1. α-cristobalite SiO2(101) with 4.9 Cl per nm², tricarbonyl(trimethylenemethane)ruthenium adsorbed, 1.63 nm² cell: HSE06-D3(BJ)//r²SCAN+rVV10 (remark: not checked against measurements) molecular adsorption energy (negative if bound) -0.49 eV